DFT results

Task: estimate the LDA result for SnSeTe (space group P-3m1, No. 164) (under biaxial strain of +3% in the (0001) plane).
Answer: calculated bandgap energy 0.00 eV